1. Ga3B3As4Sb2 (P3m1), on the lattice of Al3B3As4Sb2: DFT-LDA density of states within about 0.4 eV of the Fermi level 0.123 states/eV per atom
2. Li3Hf2ZrSe6 (P-31m): r2SCAN meta-GGA density of states within about 0.4 eV of the Fermi level 0.381 states/eV per atom, highest zone-centre vibration of the computed cell 314.1 cm⁻¹, energy of mixing from LiZrSe2 and LiHfSe2 in the P-3m1 structure -2.000 meV/atom
3. Ni2YSiP (Fmm2, No. 42): r2SCAN meta-GGA density of states within about 0.4 eV of the Fermi level 0.466 states/eV per atom
4. Zr3Te2S2Se2 (Cm, No. 8): r2SCAN+rVV10 density of states within about 0.4 eV of the Fermi level 0.191 states/eV per atom, highest zone-centre vibration of the computed cell 299.6 cm⁻¹
5. ordered HfSi0.25Ge0.75 (Pm, No. 6): r2SCAN meta-GGA density of states within about 0.4 eV of the Fermi level 0.253 states/eV per atom, highest zone-centre vibration of the computed cell 347.6 cm⁻¹, energy of mixing from HfGe and HfSi in the Pnma structure 5.389 meV/atom
6. AlGa2N2As (P3m1, No. 156), keeping the Ga2AlN2P lattice: HSE06 hybrid DFT density of states within about 0.4 eV of the Fermi level 0.077 states/eV per atom
7. V3Cr2W7 (Immm), +2.4% biaxial strain in the (100) plane: HSE06 hybrid DFT density of states within about 0.4 eV of the Fermi level 0.423 states/eV per atom, energy relative to the unstrained cell 21.99 meV/atom, mean in-plane stress, positive in tension 9.709 GPa
8. RhMo (Cmmm, No. 65): rev-vdW-DF2 density of states within about 0.4 eV of the Fermi level 0.657 states/eV per atom
9. Cu3Pt2Co (Cmcm, No. 63): SOGGA density of states within about 0.4 eV of the Fermi level 0.886 states/eV per atom, spin polarisation near the Fermi level -42.91 %, largest spin moment on one atom 1.445 μB, energy of mixing from CoCu and PtCu in the P63/mmc structure 20.78 meV/atom
10. Rh3Si2 (C2/m): rev-vdW-DF2 density of states within about 0.4 eV of the Fermi level 0.265 states/eV per atom
11. Ga4Ta3 (Immm, No. 71): GAM density of states within about 0.4 eV of the Fermi level 0.499 states/eV per atom
12. Ni8Pt2FeMn (C2/m, No. 12): r2SCAN meta-GGA density of states within about 0.4 eV of the Fermi level 0.761 states/eV per atom, spin polarisation near the Fermi level -59.94 %, highest zone-centre vibration of the computed cell 283.3 cm⁻¹, largest spin moment on one atom 3.821 μB, energy of mixing from MnPtNi4 and FePtNi4 in the Cmmm structure -2.798 meV/atom
13. TiV2C2 (C2/m): DFT (PBEsol) (remark: doubtful: it relaxed to a cell whose proportions differ from the given one's by over 8%) density of states within about 0.4 eV of the Fermi level 0.434 states/eV per atom, highest zone-centre vibration of the computed cell 723.5 cm⁻¹
14. BaSrMg4Ag6 (P6/mmm), +1.5% biaxial strain in the (10-10) plane: rVV10 density of states within about 0.4 eV of the Fermi level 0.475 states/eV per atom
15. BiCa2Au2Sb (P-4m2, No. 115): HSE06 hybrid DFT density of states within about 0.4 eV of the Fermi level 0.052 states/eV per atom, highest zone-centre vibration of the computed cell 197.2 cm⁻¹, energy of mixing from AuCaBi and AuCaSb in the F-43m structure 2.529 meV/atom
16. SbN2SeS (C2/m, No. 12): SCAN+rVV10 density of states within about 0.4 eV of the Fermi level 0.324 states/eV per atom